Formula, Symmetry, Method, Result, expt.
NaCoS2, R-3m, DFT (r2SCAN), density 3.76 g/cm³; energy above competing phases 10 meV/atom; cohesive energy 3.75 eV/atom, -
double perovskite Ba2FeMoO6, -, DFT (r2SCAN), density 6.61 g/cm³; energy above competing phases -14 meV/atom; cohesive energy 5.72 eV/atom; states at Fermi level 0.18 per eV per atom, -
alpha-BBO (BaB2O4), -, r²SCAN+rVV10, density 3.82 g/cm³; energy above competing phases 8 meV/atom; cohesive energy 6.67 eV/atom, "BaB2O4 (β, R3c): density = 3.85 g/cm³ (calculated from X-ray cell, X-ray diffraction)"
IrTeBr, P3m1, r²SCAN+rVV10, density 8.64 g/cm³; cohesive energy 4.16 eV/atom, -
K2AlTaS5, P-1, r²SCAN+rVV10, density 3.18 g/cm³; cohesive energy 4.57 eV/atom, -
CoO2H, R-3m, r²SCAN+U, density 5.03 g/cm³, "density = 4.92 g/cm³ (NaHF2 type, X-ray density, X-ray powder diffraction)"
BiCoO3, R3, DFT (r2SCAN), density 9.05 g/cm³; energy above competing phases 92 meV/atom; cohesive energy 4.32 eV/atom, -
AgBiSe2, P3m1, r²SCAN+rVV10, density 7.24 g/cm³; cohesive energy 3.08 eV/atom, "AgBiSe2 (P-3m1): density = 7.95 g/cm³ (300 K, X-ray density)"